| formula | symmetry | system | method | remark | energy of substitution [eV] |
|---|---|---|---|---|---|
| rhombohedral Ag$_2$AlCuSc$_4$ | R$\bar{3}$m | zinc substitutional on silver, 1 out of 8 | DFT-HSE06 | - | -0.4 |
| kesterite Cu2ZnGeS4 | I-4 | Mo substituting for Zn, 1 in 4 | PET-OMat-S (machine-learned potential) | - | 2.4 |
| trigonal BeTe$_4$Zn$_3$ | P3m1 | boron substitutional on beryllium, 1 out of 4 | DFT-HSE06 | doubtful: it includes the strain energy of another functional's geometry | 3.6 |
| SrAgIn | P31m | Li substituting for Ag (next to 3 In and 6 Sr), 1 in 9 | DFT-HSE06 | - | 0.3 |
| triclinic Pb$_7$S$_2$Te$_5$ | P$\bar{1}$ | indium substitutional on lead (next to 3 S and 3 Te), 1 out of 14 | r²SCAN+rVV10+SOC | - | 0.2 |
| beta-MnNi | - | lead substitutional on manganese, 1 out of 16 | PET-OMat-S (machine-learned potential) | - | 1.3 |
| rhombohedral AgAl$_3$Ti$_2$ | R$\bar{3}$m | tin substitutional on aluminum, 1 out of 12 | rMS-RPBEl | doubtful: it includes the strain energy of another functional's geometry | 0.7 |
| tetragonal Mg$_2$SiSnSr | I4mm | antimony substitutional on tin, 1 out of 5 | AM05 | doubtful: it includes the strain energy of another functional's geometry | -0.3 |